Computed values

1. PdZn3 (I4/mmm): GGA-PBEsol formation energy -0.37 eV/atom
2. ScZr2Zn3 (P4/mmm): PET-MAD-S 1.6 (machine-learned potential) formation energy -0.36 eV/atom
3. Sc4HfAl2 (R-3m): PET-OMAD-S (machine-learned potential) formation energy -0.22 eV/atom
4. Ta4MnNb5Ni2 (C2/m): GGA-PBEsol formation energy 0.04 eV/atom
5. Ti4CrN5 (R-3m): r²SCAN formation energy -1.72 eV/atom
6. RbK5As2 (P3m1): PET-OMAD-S (machine-learned potential) formation energy -0.31 eV/atom
7. Sr4Pt2Cd6Al7Ga (I-42m): HSE formation energy -0.37 eV/atom
8. CsO3 (P21/c): MACE-MPA-0 (machine-learned potential) formation energy -0.84 eV/atom
9. Hf2Ti2C3N (R-3m): GGA-PBEsol formation energy -1.17 eV/atom
10. Zr3V3C (Fd-3m): r²SCAN formation energy -0.24 eV/atom
11. Sr2Sb2O7 (Cmc21): SOGGA11 (remark: doubtful: it includes the strain energy of another functional's geometry) formation energy -1.64 eV/atom
12. RuIr5 (Cmmm): MACE-MPA-0 (machine-learned potential) formation energy -0.02 eV/atom
13. Po2S3O (Pn-3m): r²SCAN formation energy 0.14 eV/atom
14. Ta4TiVO12 (Cm): GGA-PBEsol (remark: doubtful) formation energy -2.80 eV/atom
15. Fe2Pt3 (Fdd2): mBEEF (remark: doubtful: it includes the strain energy of another functional's geometry) formation energy -0.27 eV/atom
16. MnCoZn2 (I4/mmm): SevenNet-l3i5 (machine-learned potential) (remark: doubtful: it relaxed to a cell whose proportions differ from the given one's by over 8%) formation energy -0.05 eV/atom
17. Mn5Rh (P-62m): OFR2 (remark: doubtful: it includes the strain energy of another functional's geometry) formation energy 0.05 eV/atom
18. CsBrClF (P63mc): WC (remark: doubtful: it includes the strain energy of another functional's geometry) formation energy -1.50 eV/atom
19. YZrBi (P4/nmm): r²SCAN formation energy -0.71 eV/atom
20. MgAl2SnO6 (R3): r²SCAN formation energy -2.82 eV/atom
21. Ta2NbVO10 (P-4m2): r²SCAN formation energy -2.90 eV/atom
22. Na2NiSe2 (Cmc21): LDA formation energy -0.70 eV/atom
23. Mg2Zn3Se4Te (R3m): SevenNet-l3i5 (machine-learned potential) formation energy -0.82 eV/atom
24. Si3GeS4 (Cm): LDA (remark: doubtful: it includes the strain energy of another functional's geometry) formation energy -0.44 eV/atom